Calculated properties

* Os3Ge (space group P6_3/mmc): PBEsol+SOC density of states within about 0.2 eV of the Fermi level 1.133 states/eV per atom
* FeNiB2 (space group Amm2): r2SCAN+rVV10 density of states within about 0.2 eV of the Fermi level 0.266 states/eV per atom, mean Fermi velocity 4.600 10⁵ m/s, spin polarisation near the Fermi level 16.31 %, largest spin moment on one atom 1.550 μB
* Zn4SeTe3 (space group Cmmm): DFT-r2SCAN density of states within about 0.2 eV of the Fermi level 0.388 states/eV per atom
* Ti2FeIr (space group P4/mmm): rSCAN density of states within about 0.2 eV of the Fermi level 0.459 states/eV per atom, mean Fermi velocity 4.120 10⁵ m/s, spin polarisation near the Fermi level 30.48 %, largest spin moment on one atom 1.960 μB
* Sn3S (space group Pmm2), +3% biaxial strain in the (001) plane: DFT-HSE06 (remark: doubtful: the k-mesh, or the interpolation on it, may be too coarse) density of states within about 0.2 eV of the Fermi level 0.299 states/eV per atom, mean Fermi velocity 9.743 10⁵ m/s
* VMnIrRh (space group Pmmm), +1.5% biaxial strain parallel to (001): optB88-vdW (remark: doubtful) density of states within about 0.2 eV of the Fermi level 0.876 states/eV per atom, mean Fermi velocity 4.126 10⁵ m/s, spin polarisation near the Fermi level -29.35 %, largest spin moment on one atom 2.250 μB
* A15 Nb3Si, ε_[001] = +1.6%, uniaxial: MN15-L density of states within about 0.2 eV of the Fermi level 1.204 states/eV per atom
* tetramanganese nitride (space group Pm-3m), ε_[111] = +1.6%, uniaxial: DFT (LDA) density of states within about 0.2 eV of the Fermi level 0.933 states/eV per atom, spin polarisation near the Fermi level 55.20 %, largest spin moment on one atom 2.656 μB, energy relative to the unstrained cell 3.057 meV/atom, uniaxial stress, positive in tension 6.231 GPa; vs experiment: unstrained Mn4N (perovskite type, Pm-3m): ordered moment 0.9 μB (for Mn, Mn(f) site, antiparallel to Mn(e))
* hexagonal palladium monotelluride, shear strain of +2.25% between the [1-100] and [0001] directions: v2-sregTM density of states within about 0.2 eV of the Fermi level 0.494 states/eV per atom, mean Fermi velocity 5.690 10⁵ m/s
* Ti3Pd5 (space group P4/mmm), ε_[100] = +1.2%, uniaxial: DFT-PBEsol density of states within about 0.2 eV of the Fermi level 0.675 states/eV per atom, energy relative to the unstrained cell 0.297 meV/atom, uniaxial stress, positive in tension 0.504 GPa
* Ni2Cu7 (space group Immm): DFT-PBEsol density of states within about 0.2 eV of the Fermi level 0.707 states/eV per atom, shear modulus (Hill average) 66.81 GPa, Young's modulus (Hill average) 178.6 GPa, Poisson's ratio (Hill average) 0.337, longitudinal speed of sound in a polycrystal 5.380 km/s, transverse speed of sound in a polycrystal 2.669 km/s
* Ti3GaC (space group Pm-3m): r2SCAN+SOC density of states within about 0.2 eV of the Fermi level 0.574 states/eV per atom
* Sc2Ru4GaIn (space group P4/mmm): DFT-HSE06 density of states within about 0.2 eV of the Fermi level 0.696 states/eV per atom
* Fe6Al2O (space group Fm-3m), parallel (FM) spin order: DFT (LDA) density of states within about 0.2 eV of the Fermi level 1.399 states/eV per atom, spin polarisation near the Fermi level -43.62 %, largest spin moment on one atom 0.843 μB
* Rb2Sc2Bi2S (space group I4/mmm): DFT-HSE06 density of states within about 0.2 eV of the Fermi level 0.129 states/eV per atom
* CsRbCd2Bi2 (space group P4mm): WC density of states within about 0.2 eV of the Fermi level 0.127 states/eV per atom
* Ir2AgCu3Al2 (space group R3m), +2% biaxial strain in (0001), no Poisson relaxation: DFT-r2SCAN density of states within about 0.2 eV of the Fermi level 0.408 states/eV per atom, energy relative to the unstrained cell 13.69 meV/atom, mean in-plane stress, positive in tension 8.079 GPa
* Ni2Cu3Ag3Al2 (space group Pm): PBEsol+SOC density of states within about 0.2 eV of the Fermi level 0.561 states/eV per atom, largest spin moment on one atom 0.222 μB, largest orbital moment on one atom, in size 0.024 μB
* Nb5Pb (space group Cmmm), +0.5% biaxial strain parallel to (010): DFT-r2SCAN density of states within about 0.2 eV of the Fermi level 0.793 states/eV per atom, energy relative to the unstrained cell 0.757 meV/atom, mean in-plane stress, positive in tension 1.179 GPa
* Sc3HfN4 (space group Cmmm), [001] axis strained by -3%, remaining dimensions unchanged: DFT-PBEsol density of states within about 0.2 eV of the Fermi level 0.135 states/eV per atom, energy relative to the unstrained cell 16.34 meV/atom, uniaxial stress, positive in tension -15.56 GPa
* D022 TaPd3, -0.5% biaxial strain parallel to (110): BLYP density of states within about 0.2 eV of the Fermi level 0.392 states/eV per atom, mean Fermi velocity 5.134 10⁵ m/s
* Ti5WMn4 (space group P4/mmm): DFT-HSE06 density of states within about 0.2 eV of the Fermi level 0.654 states/eV per atom
* Sr2Pd4As3 (space group I-4m2), +1% biaxial strain in the (001) plane: DFT-r2SCAN density of states within about 0.2 eV of the Fermi level 0.369 states/eV per atom, energy relative to the unstrained cell 1.494 meV/atom, mean in-plane stress, positive in tension 1.361 GPa
* SrEu4Ag5 (space group P4/mmm): DFT-r2SCAN (remark: doubtful) density of states within about 0.2 eV of the Fermi level 0.945 states/eV per atom